PBEsol run on hexagonal intermetallic MoSn₂ in No. 180, at the r2SCAN equilibrium geometry finished: Sharvin conductance per unit area through the (0001) plane = 0.153 ×10¹⁵ S/m², Sharvin conductance per unit area through the (10-10) plane = 0.279 ×10¹⁵ S/m², Sharvin conductance per unit area through the (11-20) plane = 0.278 ×10¹⁵ S/m², Sharvin conductance per unit area through the (10-11) plane = 0.274 ×10¹⁵ S/m²
r²SCAN + spin-orbit coupling run on orthorhombic Y₃AlC₃ (yttrium aluminum carbide) in No. 51, structure optimized with r2SCAN, axes chosen so that c > a > b (remark: without dispersion, so weakly bound layers or chains may lie too far apart) finished: Sharvin conductance per unit area through the (111) plane = 0.349 ×10¹⁵ S/m²
r²SCAN + spin-orbit coupling run on rhombohedral intermetallic Li₅Tl₂ in No. 166, at the r2SCAN equilibrium geometry finished: Sharvin conductance per unit area through the (0001) plane = 0.479 ×10¹⁵ S/m², Sharvin conductance per unit area through the (10-10) plane = 0.554 ×10¹⁵ S/m², Sharvin conductance per unit area through the (11-20) plane = 0.544 ×10¹⁵ S/m², Sharvin conductance per unit area through the (10-11) plane = 0.554 ×10¹⁵ S/m²
HSE06 run on CsRu2As2 in I4/mmm, r2SCAN structure finished: Sharvin conductance per unit area through the (001) plane = 0.125 ×10¹⁵ S/m², Sharvin conductance per unit area through the (100) plane = 0.379 ×10¹⁵ S/m², Sharvin conductance per unit area through the (110) plane = 0.390 ×10¹⁵ S/m², Sharvin conductance per unit area through the (101) plane = 0.373 ×10¹⁵ S/m², Sharvin conductance per unit area through the (111) plane = 0.388 ×10¹⁵ S/m²